compound  case  functional  remark  absolute IR intensity A per cell (E ∥ surface, both directions summed) [km/mol]
α-cristobalite SiO₂(101) surface with 4.9 single silanol groups per nm²  band of the O-H stretch of hydrogen-bonded OH bonded to Si (the higher in wavenumber of 2 such; one mode per cell) at the reacting site before the step Ge-O-H* + HfCl4 → Ge-O-HfCl3* + HCl (earlier: GeCl4 binds at O-H and loses Cl as HCl, then H2O replaces the grafted group's Cl with OH, releasing HCl (three times)), computational cell 1.6 nm² in area  GGA-PBEsol  not checked against measurements; rough, from few k-points  530